{"formula": "Hf2TiTe6", "sg": "R-3", "xc": "HSE06+D3(BJ)", "DOS within ~0.4 eV of EF [states/eV per atom]": 0.218}
{"formula": "Y2Au3Zn4Al", "sg": "P-4m2, no. 115", "case": "Ni replacing Zn (site 3 of 3), 1-in-16 replacement", "xc": "HSE06", "DOS within ~0.4 eV of EF [states/eV per atom]": 0.408}
{"formula": "LaPt2Ni", "sg": "C2/m, no. 12", "case": "Zr replacing La (20-fold site), 1-in-9 replacement", "xc": "PBEsol", "DOS within ~0.4 eV of EF [states/eV per atom]": 0.769, "net magnetic moment of the simulation cell (spin only) [μ_B]": 0.000, "maximum local spin moment [μ_B]": 0.000}
{"formula": "BaYAu2", "sg": "P4/mmm, no. 123", "xc": "r²SCAN+SOC", "DOS within ~0.4 eV of EF [states/eV per atom]": 0.697}
{"formula": "Sr2Pd4Zn3Al", "sg": "P-4m2", "case": "neutral Pd vacancy (site 1 of 3), 30-atom cell", "xc": "PBEsol", "DOS within ~0.4 eV of EF [states/eV per atom]": 0.398}
{"formula": "Al4Zr2C5", "sg": "R-3m, no. 166", "case": "La replacing Zr, 1-in-8 replacement", "xc": "MS1", "DOS within ~0.4 eV of EF [states/eV per atom]": 0.185}
{"formula": "YAgAl", "sg": "P31m, no. 157", "xc": "r2SCAN", "DOS within ~0.4 eV of EF [states/eV per atom]": 0.542}
{"formula": "HfRh4Ga3", "sg": "P4/mmm, no. 123", "xc": "r²SCAN+SOC", "DOS within ~0.4 eV of EF [states/eV per atom]": 0.343}